DFT results

Q: What does DFT-PBEsol give for L12 Pd3Pt (remark: without LO-TO splitting)?
A: The highest phonon wavenumber at q = 0 (without LO–TO splitting) is 226 1/cm.

Task: estimate the DFT-PBEsol result for Ca2Rh3 (Immm, orthorhombic) (remark: without LO-TO splitting).
Answer: highest phonon wavenumber at q = 0 (without LO–TO splitting) 263 1/cm

Q: What does DFT-r2SCAN give for Cd4Hg2S3Se2Te (C2, monoclinic) (remark: without LO-TO splitting)?
A: The highest phonon wavenumber at q = 0 (without LO–TO splitting) is 268 1/cm.

Q: What does PET-OMAD-S (machine-learned potential) give for ordered TiTa0.5Nb0.5Cu4 (C2/m, monoclinic) (remark: without LO-TO splitting)?
A: The highest phonon wavenumber at q = 0 (without LO–TO splitting) is 304 1/cm.

Q: What does SevenNet-l3i5 (machine-learned potential) give for ordered Ca3Si0.5Ge0.5O (Imm2, orthorhombic) (P = 2 GPa) (remark: without LO-TO splitting)?
A: The highest phonon wavenumber at q = 0 (without LO–TO splitting) is 332 1/cm.

Task: estimate the DFT-r2SCAN result for VIrNi (P63/mmc) (remark: without LO-TO splitting).
Answer: highest phonon wavenumber at q = 0 (without LO–TO splitting) 283 1/cm

Task: estimate the DFT-r2SCAN result for MgSbSr (I4/mmm, tetragonal) (P = 4 GPa) (remark: without LO-TO splitting).
Answer: highest phonon wavenumber at q = 0 (without LO–TO splitting) 252 1/cm

Q: What does DFT-HSE06 give for La2ScZn (P4mm, tetragonal) (remark: doubtful: it relaxed to a cell whose proportions differ from the given one's by over 8%; without LO-TO splitting)?
A: The highest phonon wavenumber at q = 0 (without LO–TO splitting) is 182 1/cm.